First-principles data

monoclinic HfO2 in P21/c, Ca on Hf's site next to Zr on Hf's site, charge -1, spin 1/2, about C1 symmetry, nucleus: Ca with 7 O at 2.20 to 2.39 Å, part of the defect, 2.36 Å from the atom with the most spin
functional: HSE06
remark: this charge is never the stable one
quadrupole coupling eQVzz/h of ⁴³Ca: -3.96 MHz
field-gradient asymmetry η: 0.62
net spin on the atom (in its Voronoi cell): 0.014 electrons
net s spin on the atom (in its PAW sphere): 0.004 electrons
net p spin on the atom (in its PAW sphere): 0.004 electrons
net d spin on the atom (in its PAW sphere): 0.006 electrons

AlN, substitutional scandium impurity at the aluminum site next to a substitutional calcium impurity at the aluminum site, charge 0, spin 1/2, about C1 symmetry, nucleus: Ca with 4 N at 2.18 to 2.23 Å, part of the defect, 2.23 Å from the atom with the most spin
functional: DD-PBE0 on HSE06 geometries
quadrupole coupling eQVzz/h of ⁴³Ca: -3.85 MHz
net spin on the atom (in its Voronoi cell): 0.047 electrons